{"formula": "Sr2ZnTe2F2", "sg": "P-4m2", "xc": "r2SCAN meta-GGA", "remark": "doubtful", "hole mass (harmonic mean over directions) [m_e]": 0.820}
{"formula": "rhombohedral ordered Mg0.75Hg0.25Se0.5Te0.5", "sg": "#160", "xc": "TM", "hole mass (harmonic mean over directions) [m_e]": 0.248}
{"formula": "Li5NI2", "sg": "Immm", "xc": "HSE06 hybrid DFT", "remark": "doubtful", "hole mass (harmonic mean over directions) [m_e]": 2.985}
{"formula": "Zr2N2O", "sg": "I4/mmm", "xc": "r2SCAN meta-GGA", "remark": "doubtful", "hole mass (harmonic mean over directions) [m_e]": 0.753}